Simulation summary

Q: What does DFT (PBE) give for a freestanding sheet of Bi2Br2ClI3?
A: The mean distance to the nearest neighbour is 2.922 Å, the height between the outermost atoms is 3.819 Å, the lattice constant a is 7.590 Å, the lattice constant b is 13.00 Å, the mean distance from Br to its 2 nearest neighbours is 2.918 Å and the mean distance from Cl to its 2 nearest neighbours is 2.779 Å.